Calculated properties

crystal	space group	functional	absolute value of the spin moment μ_S at the Ti site (SOC included) [μ_B]
tetragonal HfTi2Sn	P4/mmm, No. 123	r²SCAN	0.83